First-principles data

PBE+D3(BJ) run on tetragonal FeTe, free-standing 2D crystal, 3L finished: ⟨dNN⟩ = 2.557 Å, out-of-plane distance between the outermost atoms = 16.32 Å, mean spacing of neighbouring layers = 6.318 Å